Simulation summary

MACE-MPA-0 (machine-learned potential) predicts that Sr2PtNi3 (R-3m) has a single-crystal elastic constant C44 of 36.14 GPa, a VRH Poisson's ratio of 0.312, a longitudinal sound velocity v_l (polycrystalline) of 4.027 km s⁻¹, a speed of sound (shear waves, polycrystal) of 2.106 km s⁻¹ and a Debye characteristic temperature from elastic data of 267.8 K.
GGA-PBEsol gives trigonal CeLi3Sb2 (#164) ([11-20]–[1-100] shear strain: +2.4%) a reflectance (589 nm) of 44.25 %, a n(589 nm) of 3.545, an optical constant k at λ = 589 nm of 2.186, a n(193 nm) of 0.904 and an optical constant k at λ = 193 nm of 2.259.
vdW-DF-cx predicts that orthorhombic lithium ozonide (LiO3) (#44) has an electronic DOS in a window of about ±0.2 eV centered on the Fermi energy of 0.199 states/eV per atom and an average v_F of 3.377 10⁵ m/s.
DFT-LDA predicts that orthorhombic MgBa5 (#65) (remark: doubtful: it includes the strain energy of another functional's geometry) has a ΔE relative to C2/m of 15.22 meV/atom.